Computed values

According to ωB97X-D3(BJ), the reactant complex of the gas-phase ligand exchange MoH2(EtCp)2 + AlH3 → MoH3(EtCp) + AlH2(EtCp) (calculated as a singlet) has a H-Al Mayer bond order (longer additional bond between the two reactants) of 0.14 and a total Hirshfeld charge on the first reactant's atoms of 0.41 e.